Sn2AuAg3 [P-3m1] was studied in r2SCAN, where its ρ0 × λ (∥ c) equals 10.39 10⁻¹⁶ Ω m². Ru2TiCN2 [P-3m1] was studied in r2SCAN, where its ρ0 × λ (∥ c) equals 10.62 10⁻¹⁶ Ω m². Within r2SCAN, InTi2Sb3 [P-4m2] is found to have a ρ0 × λ (∥ c) of 64.96 10⁻¹⁶ Ω m². Within PBEsol, AlPt [P3m1] is found to have a ρ0 × λ (∥ c) of 18.69 10⁻¹⁶ Ω m². Within r2SCAN, eta-Ti3N2 is found to have a ρ0 × λ (∥ c) of 16.14 10⁻¹⁶ Ω m². Within r2SCAN, Ni2HfSi2 [I4/mmm] is found to have a ρ0 × λ (∥ c) of 7.109 10⁻¹⁶ Ω m². SrAl2 [I41/amd] was studied in r2SCAN, where its ρ0 × λ (∥ c) equals 30.07 10⁻¹⁶ Ω m². BaCuGaGe2 [I-4m2] (on the lattice of BaAgGaGe2) was studied in r2SCAN, where its ρ0 × λ (∥ c) equals 41.72 10⁻¹⁶ Ω m². GaHf2Ge3 [R-3m] was studied in PBEsol, where its ρ0 × λ (∥ c) equals 14.84 10⁻¹⁶ Ω m². Within r2SCAN, Pt2RhTa [P4/mmm] is found to have a ρ0 × λ (∥ c) of 30.75 10⁻¹⁶ Ω m². Within r2SCAN, Ir2CaSiP [I4mm] (same cell size and shape as CaCo2SiP) is found to have a ρ0 × λ (∥ c) of 11.57 10⁻¹⁶ Ω m². Ag2SbTe [P-6m2] was studied in r2SCAN, where its ρ0 × λ (∥ c) equals 9.667 10⁻¹⁶ Ω m². CaLaRh2 [P4/mmm] was studied in PBEsol, where its ρ0 × λ (∥ c) equals 13.13 10⁻¹⁶ Ω m², its νH equals 0.399, its polycrystalline longitudinal elastic wave velocity vl equals 3.684 km s⁻¹, its speed of sound (shear waves, polycrystal) equals 1.512 km s⁻¹ and its θD from elastic constants equals 185.6 K. Within PBEsol, Ba2C [P4/nmm] is found to have a ρ0 × λ (∥ c) of 81.84 10⁻¹⁶ Ω m². Within PBEsol, Ag3Ta [P-6m2] (remark: doubtful) is found to have a ρ0 × λ (∥ c) of 24.93 10⁻¹⁶ Ω m². Within PBEsol, ScBe5 [P6/mmm] is found to have a ρ0 × λ (∥ c) of 11.71 10⁻¹⁶ Ω m². Within r2SCAN, Cu4W [I4/mmm] is found to have a ρ0 × λ (∥ c) of 18.37 10⁻¹⁶ Ω m². Y3GeTe2 [P-3m1] was studied in r2SCAN, where its ρ0 × λ (∥ c) equals 24.86 10⁻¹⁶ Ω m². Co2NbB2 [I4/mmm] was studied in r2SCAN, where its ρ0 × λ (∥ c) equals 5.367 10⁻¹⁶ Ω m². Within r2SCAN, LuCuSn [P63mc] is found to have a ρ0 × λ (∥ c) of 107.9 10⁻¹⁶ Ω m². Within r2SCAN, CuMgSrSi2 [I-4m2] (same cell size and shape as SrMgAuSi2) is found to have a ρ0 × λ (∥ c) of 23.04 10⁻¹⁶ Ω m². Sc2MgCAs [P4/mmm] (same cell size and shape as MgSc2CSb) was studied in PBEsol, where its ρ0 × λ (∥ c) equals 17.90 10⁻¹⁶ Ω m². AuTi3 [I4/mmm] was studied in r2SCAN, where its ρ0 × λ (∥ c) equals 14.36 10⁻¹⁶ Ω m². Within PBEsol, Pt2LaSi2 [I4/mmm] is found to have a ρ0 × λ (∥ c) of 9.940 10⁻¹⁶ Ω m².